Computed values

B33 NiHf (Cmcm, orthorhombic)
functional: PET-OMAD-S (machine-learned potential)
mean atomic volume: 15.8 A^3/atom

RhZrHf2 (P4/mmm, tetragonal), +1.6% uniaxial strain parallel to [110]
functional: HSE06
mean atomic volume: 20.0 A^3/atom

Ni2Al3 (Immm, orthorhombic)
functional: HSE06
remark: doubtful: it relaxed to a cell whose proportions differ from the given one's by over 8%
mean atomic volume: 13.2 A^3/atom

Sr3Ga3Ge2SbO14 (P321), +1.5% biaxial strain in the (0001) plane
functional: SevenNet-l3i5 (machine-learned potential)
mean atomic volume: 14.3 A^3/atom